rhombohedral Ba₂BiSbO₆ was studied in HISS (remark: doubtful: the cell and its end members may not have kept one structure), where its energy of mixing from BaBiO3 and BaSbO3 in the R-3 structure equals -163.3 meV/atom.